Computed values

amorphous mixed oxide of indium, gallium and zinc in the atomic proportions 3:2:1, O atom (bonded to 3 In and 1 Ga; 2.59 Å from the defect) at an O vacancy (charge +2; the missing O was bonded to 1 In, 2 Ga and 1 Zn; nearest metals In at 2.3 Å, Ga at 2.3 Å, Ga at 2.4 Å, Zn at 2.9 Å and Ga at 3.0 Å) by r2SCAN (remark: such values missed their lab check; a learned potential made the glass) → C_Q(¹⁷O) -2.13 MHz, asymmetry parameter η of the electric field gradient tensor 0.53